DFT results

When V_O with added S near the a-HfO₂/a-InGa₃Zn₂O₈ interface (at a depth of 0.7 Å in amorphous InGa₃Zn₂O₈ from interface 1) is calculated with HSE06 (remark: one site in one model; this method missed its lab check), the isotropic S-33 hyperfine coupling of the atom with the most spin (charge state +5) is 51.7 MHz.